DFT results

BeCd₅Se₄Te₂ (space group P3m1) by SOGGA -> elastic stiffness constant C44 11.83 GPa, Poisson's ratio (Voigt–Reuss–Hill average) 0.390, longitudinal wave velocity of the polycrystalline aggregate 3.413 km/s, polycrystalline shear wave velocity 1.449 km/s, Debye temperature derived from elastic moduli 160.7 K
Au₂Zr₂C (space group R3̄m), lattice parameters set to Ti₂Au₂C values by MACE-MPA-0 (machine-learned potential) -> elastic stiffness constant C44 90.22 GPa, Poisson's ratio (Voigt–Reuss–Hill average) 0.408, longitudinal wave velocity of the polycrystalline aggregate 5.323 km/s, polycrystalline shear wave velocity 2.098 km/s, Debye temperature derived from elastic moduli 287.0 K
MoHf₄Si₃C₈ (space group P3m1) by PET-OMat-S (machine-learned potential) -> elastic stiffness constant C44 7.46 GPa, Poisson's ratio (Voigt–Reuss–Hill average) 0.408
NiUP₂ (space group P4/nmm) by PET-OMat-S (machine-learned potential) -> elastic stiffness constant C44 84.94 GPa, Poisson's ratio (Voigt–Reuss–Hill average) 0.267, longitudinal wave velocity of the polycrystalline aggregate 4.983 km/s, polycrystalline shear wave velocity 2.808 km/s, Debye temperature derived from elastic moduli 370.5 K
Pt₃Pd₃Ta₂Mg₄ (space group P4/mmm) by PET-OMat-S (machine-learned potential) -> elastic stiffness constant C44 79.72 GPa, Poisson's ratio (Voigt–Reuss–Hill average) 0.320, longitudinal wave velocity of the polycrystalline aggregate 4.068 km/s, polycrystalline shear wave velocity 2.092 km/s, Debye temperature derived from elastic moduli 275.9 K
Mn₈Ir (space group I4/mmm) by PBEsol (remark: not the ground state; doubtful) -> elastic stiffness constant C44 204.3 GPa, Poisson's ratio (Voigt–Reuss–Hill average) 0.287, longitudinal wave velocity of the polycrystalline aggregate 7.012 km/s, polycrystalline shear wave velocity 3.834 km/s, Debye temperature derived from elastic moduli 575.8 K
AgTi (space group P4/mmm) by r²SCAN -> elastic stiffness constant C44 69.02 GPa
Ga₂In₂PSb₃ (space group P3m1), lattice parameters set to In₂Ga₂AsSb₃ values by r²SCAN -> elastic stiffness constant C44 22.60 GPa, Poisson's ratio (Voigt–Reuss–Hill average) 0.261, longitudinal wave velocity of the polycrystalline aggregate 3.888 km/s, polycrystalline shear wave velocity 2.210 km/s, Debye temperature derived from elastic moduli 234.1 K